Computed values

formula  case  theory  remark  result
HfO₂(1̄11) (monoclinic, chlorinated, terminal Cl 2.3/nm², bridging Cl 6.9/nm²)  RuO4 adsorbed, 1.31 nm² cell  transition-state theory on optB88-vdW//r2SCAN+rVV10  not checked against measurements; includes the strain of a crowded layer  activation energy for molecular desorption from the Arrhenius equation at 250 °C 0.28 eV; 150 °C rate constant for desorption as the intact molecule, as log10(k/s⁻¹) 11.6; 250 °C rate constant for desorption as the intact molecule, as log10(k/s⁻¹) 12.3; 350 °C rate constant for desorption as the intact molecule, as log10(k/s⁻¹) 12.7; 450 °C rate constant for desorption as the intact molecule, as log10(k/s⁻¹) 13.0
(0001)-oriented wurtzite ZnO with a hydroxyl-terminated surface carrying 5.6 bridged OH groups/nm²  bis(ethylcyclopentadienyl)ruthenium adsorbed on a full inhibitor layer of (dimethylamino)trimethylsilane (bound by SiMe3(NMe2) + H* → SiC3H9* + C2H7N; 2.8 per nm²), less one molecule per cell,, 1.44 nm² cell  transition-state theory on rev-vdW-DF2//r2SCAN+rVV10  not checked against measurements; the polar slab has an unscreened field; with estimated vibrations  activation energy for molecular desorption from the Arrhenius equation at 250 °C 0.73 eV; 150 °C rate constant for desorption as the intact molecule, as log10(k/s⁻¹) 9.5; 250 °C rate constant for desorption as the intact molecule, as log10(k/s⁻¹) 11.2; 350 °C rate constant for desorption as the intact molecule, as log10(k/s⁻¹) 12.3